Calculated properties

1. ferroelectric TaLiO3, substitutional Ba impurity at the Li site (Ba_Li): DD-RSH-CAM Ba–O nearest-neighbour bond length for charge +1 2.37 Å, off-centre displacement of the Ba atom at charge +1 0.50 Å, Ba–O nearest-neighbour bond length for charge 0 2.38 Å, off-centre displacement of the Ba atom at charge 0 0.47 Å
2. a-HfO2 with 6.7 surface OH sites per nm², band of the Hf-O stretch of OH bonded to Hf (mixed with the bend of OH bonded to Hf; 2 modes per cell) at the reacting site before the step O-H* + HfCl4 → O-HfCl3* + HCl, in-plane cell area of 1.2 nm²: rev-vdW-DF2 (remark: such values missed their lab check in r2SCAN+rVV10; one small patch, and a learned potential made the glass) intensity-weighted ⟨ν̃_harm⟩ 544 cm⁻¹
3. interstitial H in amorphous In2O3 (in cells of 150 atoms), 150-atom supercell, sample 1, EF at the CBM, referenced to ½H2: r2SCAN meta-GGA (remark: a learned potential made the glass; not checked against measurements) min. E_f over sites (charge state +1) -1.76 eV, formation energy E_f at the most favorable site for charge -1, with the -1 state restricted to the hydride 1.44 eV
4. amorphous indium gallium zinc oxide with an atomic ratio of In:Ga:Zn = 2:3:1, In atom (with a share of the trapped electrons; neighbours O at 2.13, 2.13, 2.18 and 2.54 Å; nearest metal Ga at 2.62 Å; 1.84 Å from the defect) at an O vacancy holding one H (charge -1; as H on metal; the missing O was bonded to 1 In and 2 Ga; nearest metals Ga at 1.7 Å, In at 1.8 Å, Ga at 2.1 Å, Ga at 3.0 Å and Ga at 3.5 Å): HSE06 ΔSCF on r²SCAN geometries (remark: not checked against measurements; a learned potential made the glass; the structure isn't a minimum in HSE06; metals trap two of the electrons, and in HSE06 such forms are almost never as stable as charge +1; includes a lasting rearrangement of the glass; without the cell's charged background, about 0.2 eV higher per unit of positive charge) In 3d chemical shift in binding energy, referenced to the average of all In sites in the defect-free film -0.45 eV
5. V_Mo near the a-SiO2/1L-MoS2 interface, 3.1 Å into the monolayer MoS2 from interface 1, at a site bonded to 6 S, Fermi level at the VBM of monolayer MoS2, against bcc Mo: r²SCAN+rVV10 (remark: one site in one model; includes a wider rearrangement of the stack; the carrier is trapped on other atoms nearby; not converged with the cell's size; not checked against measurements) defect formation energy in charge state -3 11.44 eV
6. a-InZnO (In:Zn = 1:2), H atom (neighbours Zn at 1.64 Å (which has 3 O), Zn at 1.73 Å (3 O); nearest O at 2.58 and 2.68 Å) at an O vacancy with one H 3.9 Å away (charge 0; as H on metal; the missing O was bonded to 1 In and 3 Zn; the metals nearest to the vacant site are In at 1.9 Å, Zn at 1.9 Å, In at 2.4 Å, In at 2.6 Å and Zn at 3.2 Å): LAK on r²SCAN geometries (remark: a learned potential made the glass; it may ionize in a larger cell; this form is never the stable one in HSE06) s-projected atomic spin population (PAW sphere) 0.002 electrons
7. amorphous In-Ga oxide (In:Ga = 1:5), O atom (bonded to 3 Ga; 2.86 Å from the defect) at interstitial H (charge -1; as a hydroxyl; nearest metals Ga at 2.4 Å, Ga at 2.6 Å, Ga at 2.7 Å, Ga at 2.7 Å and Ga at 2.8 Å): LAK on r²SCAN geometries (remark: such values missed their lab check; a learned potential made the glass; metals trap two of the electrons, and in HSE06 such forms are almost never as stable as charge +1) ¹⁷O quadrupole coupling C_Q (eQV_zz/h) 5.96 MHz
8. BiSbTe3 (P2/m), interstitial Mg, an ordered alloy: HSE06 hybrid DFT (remark: a further charge may be stable; a lower state may be missing; this method missed its lab check) max. stable charge state q 2 e, lower limit of the stable charge states 0.00 e